First-principles data

* MnPa2SeS4 (C2/m): r2SCAN manganese 3d occupation number per atom 5.3, band center ε_3d − EF of occupied Mn states -3.81 eV, protactinium 6d occupation number per atom 2.6, protactinium 5f occupation number per atom 1.7, band center ε_5f − EF of occupied Pa states -1.80 eV, selenium 4p occupation number per atom 4.2
* Sc3Pt2 (#148): r2SCAN scandium 3d occupation number per atom 1.8, band center ε_3d − EF of occupied Sc states -2.34 eV, platinum 5d occupation number per atom 9.0, band center ε_5d − EF of occupied Pt states -3.91 eV
* Sr2CoGaO5 (#36): r²SCAN+U oxygen 2p occupation number per atom 5.1, DOS-weighted average of E − E_VBM over occupied O 2p states -2.06 eV
* K5SiO4(OH) (C2/m): r2SCAN oxygen 2p occupation number per atom 5.2, DOS-weighted average of E − E_VBM over occupied O 2p states -1.50 eV
* Y6Pt2Te3Se (#12): r²SCAN+rVV10 yttrium 4d occupation number per atom 2.0, band center ε_4d − EF of occupied Y states -2.96 eV, platinum 5d occupation number per atom 8.9, band center ε_5d − EF of occupied Pt states -3.82 eV, tellurium 5s occupation number per atom 1.7, band center ε_5s − EF of occupied Te states -12.12 eV
* Hf2TiIrAu2Al3 (Amm2): r2SCAN gold 5d occupation number per atom 9.4, band center ε_5d − EF of occupied Au states -5.81 eV, aluminum 3p occupation number per atom 2.5, band center ε_3p − EF of occupied Al states -3.50 eV
* Ca3Mg7Ir4 (#12): r2SCAN iridium 5d occupation number per atom 8.9, band center ε_5d − EF of occupied Ir states -1.85 eV
* CuGa5Se8 (P-42m): r2SCAN copper 3d occupation number per atom 9.8, DOS-weighted average of E − E_VBM over occupied Cu 3d states -1.44 eV, gallium 4s occupation number per atom 1.1, DOS-weighted average of E − E_VBM over occupied Ga 4s states -7.79 eV, gallium 4p occupation number per atom 1.7, selenium 4p occupation number per atom 4.5
* Hf3RuPd2 (#123): r2SCAN hafnium 5d occupation number per atom 2.9, band center ε_5d − EF of occupied Hf states -2.89 eV, ruthenium 4d occupation number per atom 7.3, band center ε_4d − EF of occupied Ru states -3.05 eV, palladium 4d occupation number per atom 9.2, band center ε_4d − EF of occupied Pd states -4.06 eV
* Ag8Ga6Sn (#148): r2SCAN tin 5s occupation number per atom 1.7, band center ε_5s − EF of occupied Sn states -6.53 eV, tin 5p occupation number per atom 2.4, band center ε_5p − EF of occupied Sn states -2.99 eV
* ZnSnGe2O6 (#15): r2SCAN germanium 4s occupation number per atom 0.5, DOS-weighted average of E − E_VBM over occupied Ge 4s states -8.94 eV, germanium 4p occupation number per atom 1.0, DOS-weighted average of E − E_VBM over occupied Ge 4p states -5.55 eV, oxygen 2p occupation number per atom 5.1, DOS-weighted average of E − E_VBM over occupied O 2p states -3.88 eV
* BaRhSn (P21/c): r2SCAN tin 5p occupation number per atom 3.1, band center ε_5p − EF of occupied Sn states -2.11 eV
* AcWN3 (#161): r2SCAN nitrogen 2p occupation number per atom 4.0, DOS-weighted average of E − E_VBM over occupied N 2p states -2.87 eV
* C5H9N3O2 (#14): r²SCAN+rVV10 carbon 2p occupation number per atom 2.6, DOS-weighted average of E − E_VBM over occupied C 2p states -5.61 eV, hydrogen 1s occupation number per atom 0.6, DOS-weighted average of E − E_VBM over occupied H 1s states -5.23 eV, oxygen 2p occupation number per atom 4.7, DOS-weighted average of E − E_VBM over occupied O 2p states -3.24 eV
* C10H8HgI2N2S2 (C2/c): r²SCAN+rVV10 nitrogen 2p occupation number per atom 3.7, DOS-weighted average of E − E_VBM over occupied N 2p states -4.24 eV, hydrogen 1s occupation number per atom 0.7, DOS-weighted average of E − E_VBM over occupied H 1s states -5.99 eV, mercury 5d occupation number per atom 9.9, DOS-weighted average of E − E_VBM over occupied Hg 5d states -5.45 eV
* Ca3Au2Ga (#123): r2SCAN gold 5d occupation number per atom 9.8, band center ε_5d − EF of occupied Au states -4.64 eV, gallium 4s occupation number per atom 1.6, band center ε_4s − EF of occupied Ga states -5.69 eV, gallium 4p occupation number per atom 2.8, band center ε_4p − EF of occupied Ga states -1.30 eV
* HfMn4Ga (#216): r2SCAN hafnium 5d occupation number per atom 3.2, band center ε_5d − EF of occupied Hf states -2.30 eV, manganese 3d occupation number per atom 5.8, band center ε_3d − EF of occupied Mn states -2.34 eV, gallium 4s occupation number per atom 1.2, band center ε_4s − EF of occupied Ga states -7.25 eV
* CaSnP (#129): r²SCAN+rVV10 tin 5s occupation number per atom 1.5, band center ε_5s − EF of occupied Sn states -7.52 eV, tin 5p occupation number per atom 2.6, phosphorus 3p occupation number per atom 4.5, band center ε_3p − EF of occupied P states -2.26 eV
* CaSn2S4 (#62): r²SCAN+rVV10 tin 5s occupation number per atom 1.5, DOS-weighted average of E − E_VBM over occupied Sn 5s states -6.46 eV, tin 5p occupation number per atom 1.8, sulfur 3p occupation number per atom 4.8, DOS-weighted average of E − E_VBM over occupied S 3p states -2.75 eV
* Mg5InGa (#123): r2SCAN indium 5s occupation number per atom 1.7, band center ε_5s − EF of occupied In states -5.41 eV, indium 5p occupation number per atom 3.3, band center ε_5p − EF of occupied In states -2.61 eV, gallium 4s occupation number per atom 1.7, band center ε_4s − EF of occupied Ga states -6.41 eV
* Mg3Ir2PtIn3 (P-62m): r2SCAN iridium 5d occupation number per atom 8.3, band center ε_5d − EF of occupied Ir states -2.38 eV, platinum 5d occupation number per atom 9.3, band center ε_5d − EF of occupied Pt states -3.47 eV, indium 5s occupation number per atom 1.3, band center ε_5s − EF of occupied In states -6.26 eV
* K3AuTe (#63): r²SCAN+rVV10 tellurium 5p occupation number per atom 5.3, DOS-weighted average of E − E_VBM over occupied Te 5p states -0.45 eV
* RbAgH2Cl4 (#23): r²SCAN+rVV10 rubidium 4p occupation number per atom 6.0, DOS-weighted average of E − E_VBM over occupied Rb 4p states -9.26 eV, silver 4d occupation number per atom 9.9, DOS-weighted average of E − E_VBM over occupied Ag 4d states -1.63 eV, hydrogen 1s occupation number per atom 0.5, DOS-weighted average of E − E_VBM over occupied H 1s states -5.88 eV
* Nb3V8Sn (#156): r2SCAN niobium 4d occupation number per atom 4.3, band center ε_4d − EF of occupied Nb states -1.68 eV, vanadium 3d occupation number per atom 4.0, band center ε_3d − EF of occupied V states -1.40 eV, tin 5s occupation number per atom 1.3, band center ε_5s − EF of occupied Sn states -8.49 eV